Computed values

With r2SCAN+rVV10, we obtain for the etch step (*Si)SiBr3 + Br(g) → *Si• + SiBr4(g) (Br• breaking the last Si-Si back bond; once the site has reacted with 2 HBr) on H-terminated Si(100)-(2×1), one H per dimer atom (surface area of 1.18 nm² per cell) a Si-Br separation at the saddle point (bond formed in the reaction) of 2.83 angstrom, a Si-Si distance at the transition state, a bond that the reaction breaks of 2.53 angstrom and a lower bound on the imaginary frequency of the transition state of 180 cm-1.
Calculations on a substitutional N impurity at the O site paired with a substitutional Ta impurity at the Zr site in monoclinic zirconium(IV) oxide (space group P2₁/c) (charge -1, spin 1/2, on the O site with 4 Zr at a mean 2.21 Å, about C1 symmetry, nucleus: O with 3 Zr at 2.15 to 2.28 Å and 1 Ta at 2.26 Å, 2.26 Å from the atom with the most spin) with r2SCAN on HSE06 geometries yield a quadrupolar coupling constant χ of oxygen-17 of 0.76 MHz and a site spin magnetisation (Voronoi-cell integration) of 0.029 electrons.
With r2SCAN molecular dynamics, we obtain for one impact of a neutral 5 eV F atom on reconstructed amorphous SiO₂ with F (perpendicular impact, aimed 0.56 Å laterally from a F atom lying 1.4 Å beneath the top and 0.92 Å from a Si atom 2.3 Å beneath the top, 0 K slab) (remark: one trajectory, not a mean; a learned potential made the glass) a maximum F recoil energy in the slab of 3.51 eV.
Calculations on aqueous [Pt(C5H7O2)(OH)3(H2O)2] (octahedral, singlet, ligand bound by 1 C; ligand, in any protonation state: acetylacetonate) with ωB97M-V/SMD//B3LYP-D4 with no outer waters yield a Wiberg index of the platinum–carbon bond to the ligand of 0.68, a minimum Pt–OH Wiberg bond order of 0.45, a maximum Pt–OH Wiberg bond index of 0.59, a Pt–O_w Wiberg bond index (min) of 0.16 and a maximum Pt–OH₂ Wiberg bond index of 0.26.